According to RPBE//rev-vdW-DF2, the reaction AlI3* → AlI2* + I* on Al/Co-terminated CoAl(110) precovered with 3.3 CH2CHCH2 per nm² (0.91 nm² cell) (remark: the barrier may be too high, as the path starts above the reactants' lowest state; the saddle has no imaginary mode on a rigid slab; the reactant is unbound in this method, so this means little) has an activation barrier from the adsorbed reactant of 1.47 eV.

According to r2SCAN meta-GGA, a Ga vacancy with added 3 H near the interface of Al2O3 on As-terminated In0.5Ga0.5As(001) (depth 5.4 Å in the In0.5Ga0.5As, upper As-terminated (001) face against Al2O3, interface 1) (remark: one site in one model; this method missed its lab check) has a As-H bond length (charge state 0) of 1.523 Å, a harmonic As-H stretch wavenumber (charge state 0) of 2052 cm-1, an anharmonic As-H stretch wavenumber (charge state 0) of 1925 cm-1, a harmonic As-D stretch wavenumber (charge state 0) of 1461 cm-1 and an anharmonic As-D stretch wavenumber (charge state 0) of 1398 cm-1.

According to r2SCAN meta-GGA, interstitial Ga in a-SiCN:H with 21 at.% H (charge state +3, E_F at midgap, averaged over the lowest-energy site of each cell) (remark: not checked against measurements; the glass is a bond-switching model; the guest binds to a flaw of the glass in some cells; the glass settled further in some cells) has a solution energy (against bulk Ga) of 3.54 eV and a solution energy (against a free Ga atom) of 0.71 eV.

According to harmonic transition-state theory on RPBE//rev-vdW-DF2, the reaction AlI3* → AlI2* + I* on Al-terminated Al3Ti(110) precovered with 8.6 Br per nm² (1.4 nm² cell) (remark: the surface itself rearranges; the layer rearranges into a lower form than its reference; an adsorbed state may be short-lived; it may split as it lands; the layer has a lower arrangement that the search missed; counts from the reactant's rearranged layer; the top may be too high, as its layer is in a higher form than the reactant's; may include a further rebuilding of the surface; may be too fast, as any rise to the separated fragments isn't counted) has a log10 of the forward rate constant in s⁻¹ (200 °C) of -8.8, a log10 of the forward rate constant in s⁻¹ (300 °C) of -5.1 and a log10 of the forward rate constant in s⁻¹ (400 °C) of -2.6.

At the HSE06 on r²SCAN+rVV10 geometries level, single-layer α-In2Se3-structured Al2SeTe2 with atomic planes Se/Al/Te/Al/Te from the bottom up (reversed form, fourfold metal above, in the cell of the polar form with fourfold metal below) (remark: not checked against measurements) shows a calculated band gap of 1.56 eV.

At the HSE06 hybrid DFT level, a Ta_{Al} center in α-Al2O3 in R-3c, no. 167 (charge -1, spin 3/2, about C3 symmetry, nucleus: Al with 6 O at 1.87 to 1.99 Å, 2.69 Å from the atom with the most spin) (remark: the isotropic part lacks core polarization) shows a principal ²⁷Al hyperfine value (smallest in size) of -0.55 MHz, a principal ²⁷Al hyperfine value (middle in size) of -3.90 MHz and a principal ²⁷Al hyperfine value (largest in size) of -3.90 MHz.

According to r²SCAN+rVV10 on r²SCAN geometries, one impact of a neutral 50 eV Ar atom on Cl-Si(100)(2×1) with one Si-Cl bond on each dimer atom (incident at 55° from the normal, on a line that passes 0.91 Å from Cl 1.9 Å above the top and 1.65 Å from Si 1.2 Å below the top, slab at 0 K) (remark: not checked against measurements; a longer run might end differently; one trajectory, not a mean) has a lasting energy change (of the relaxed slab and whatever left it, at rest, over the untouched slab and the free projectile) of 4.22 eV.

At the HSE06 hybrid DFT level, the N_{O}-Ti_{In} associate in bixbyite In2O3 (charge +3, spin 1/2, on the In site with 6 O at a mean 2.19 Å, about C1 symmetry, nucleus: Ti with 5 O at 1.94 to 2.00 Å and 1 N at 1.97 Å, part of the defect, 1.97 Å from the atom with the most spin) shows a net spin on the atom (in its Voronoi cell) of -0.024 electrons, a net s spin on the atom (in its PAW sphere) of -0.001 electrons, a net p spin on the atom (in its PAW sphere) of -0.002 electrons and a net d spin on the atom (in its PAW sphere) of -0.027 electrons.

According to RPBE, an ordinary Hf-O bond near the o-phase HfO2(100)/a-SiO2 interface (0.6 Å into the orthorhombic HfO2 from interface 1, total charge 0, reaction: Hf-O + H2O → Hf-OH + H-O) (remark: one path at one site in one model; a route with other bond changes is lower; not checked against measurements) has a forward barrier of 1.13 eV and a reverse barrier of 0.51 eV.

According to r2SCAN meta-GGA, S segregant at the Σ3 (111)[1-10] STGB in bcc W (substituted for the most compressed W atom, one solute atom per 0.70 nm² of grain boundary) (remark: this method missed its lab check) has a segregation energy from a substitutional site in bulk W (negative if bound) of -2.45 eV.

At the r2SCAN meta-GGA level, diffusion of the pair of substitutional Mg and a vacancy on Al sites along the Σ3 (112)[1-10] symmetric tilt grain boundary in L12 Al3Sc (remark: not checked against measurements) shows a migration barrier (along [1-10]) of 1.40 eV, a migration barrier (along [11-1]) of 1.40 eV, a migration barrier in the easiest direction minus the bulk's of 0.31 eV and a migration barrier in the easiest direction minus the bulk's, plus the segregation energy of -0.29 eV.

At the r²SCAN with semicore states level, a Zn atom (bonded to 3 O at 1.90 to 1.94 Å) in amorphous Ga-Zn-O with Ga:Zn = 2:1 (pristine, quenched model 3) (remark: such values missed their lab check; a learned potential made the glass) shows a quadrupole coupling C_Q of ⁶⁷Zn of 51.6 MHz.

According to transition-state theory on r²SCAN+rVV10 with PBEsol's prefactor, an adsorbed Ta monomer at a type-B step (triangular microfacet) on Pt(111) (remark: this method missed its lab check on barriers; the adatom is metastable, as it's lower once it enters or rearranges the surface; the slab's magnetism may be an artefact; the prefactor is assumed, and may be tenfold off; only a scale, as the barrier is under 3 kT) has a rate per path of descending the step by exchange (100 °C) of 2.9e+11 s⁻¹, a rate per path of descending the step by exchange (250 °C) of 5.8e+11 s⁻¹ and a rate per path of descending the step by exchange (400 °C) of 8.5e+11 s⁻¹.

According to ωB97M-V//ωB97X-D3(BJ), the gas-phase ligand exchange SiH2I2 + Si(CH3)3(N(CH3)2) → SiH2IN(CH3)2 + SiI(CH3)3 (remark: not checked against measurements) has a reaction enthalpy at 298 K of -35.6 kJ/mol, a Gibbs energy of reaction at 100 °C and 1 bar of -33.8 kJ/mol, a Gibbs energy of reaction at 200 °C and 1 bar of -33.5 kJ/mol, a Gibbs energy of reaction at 300 °C and 1 bar of -33.2 kJ/mol and a Gibbs energy of reaction at 400 °C and 1 bar of -32.8 kJ/mol.

According to r2SCAN meta-GGA, tetragonal (P42/nmc) ZrO2 with Al on 3.12% of the cation sites and Cl on 1.56% of the anion sites (stress-free, one quasi-random Zr31AlO63Cl cell) (remark: not checked against measurements) has a shortest edge of the pseudocubic cell of 5.102 Å, a middle edge of the pseudocubic cell of 5.102 Å and a longest edge of the pseudocubic cell of 5.251 Å.

At the PBEsol ΔSCF on r²SCAN+rVV10 geometries level, a surface Hf atom (bonded to 4 O, and to C and F of the adsorbate; 0.8 Å below the adsorbate-free surface's top heavy atom) beside intact adsorbed hexafluorobutadiene on bare monoclinic HfO2(001) (coverage 0.95 per nm²) (remark: its lab check passed, but had no case like this; the surface is metastable, as it has a lower form; its calibration, in a metal, may not carry over; at best metastable, as a reacted form is lower; a bond of the surface opens; less sure for a transition metal in a compound) shows a core-level Hf 4f7/2 binding energy (from the vacuum level of the adsorbate-free surface, calibrated to one measured line) of 21.67 eV.